[r2SCAN] tetragonal CoB (I4₁/amd): absorption of a small sphere in water (400 to 700 nm) = 16 μm²/μm³, absorption of a small sphere in water (700 to 1350 nm) = 3.3 μm²/μm³
[r2SCAN] tetragonal Cu₂AgAu₂ (P4/mbm): mean interband ε2 from 800 to 2500 nm = 33
[r2SCAN+rVV10] monoclinic C₁₄H₈CuN₈ (Cc): field gradient Vzz (Cu) = -13.8 ×10²¹ V/m², field gradient's asymmetry (Cu) = 0.62, quadrupole coupling size (Cu) = 73.3 MHz, highest NQR line (Cu) = 38.9 MHz
[r2SCAN] Ba2LaPtO6 (Fm-3m): elastic constant (C11) = 262 GPa, elastic constant (C12) = 71.2 GPa, elastic constant (C44) = 30.2 GPa
[r2SCAN+rVV10] K2Sc2SnSe6 (C2/m): energy above hull = 18 meV/atom, cohesive energy = 4.20 eV/atom, density = 4.10 g/cm³, formation energy with spin-orbit coupling = -1.476 eV/atom
[r2SCAN+rVV10] tetragonal BaMgBiSb (I4/mmm): wavelength (dip in reflectance) = 700 nm, reflectance (dip in reflectance) = 19 %
[r2SCAN+rVV10] monoclinic Hg₃Tl₄O₂ (C2/m): formation energy = -0.36 eV/atom
[r2SCAN] Ba2RhZn3Ge4 (P-4m2): width of hyperbolic range = 0.00 eV, mean interband ε2 from 800 to 2500 nm = 34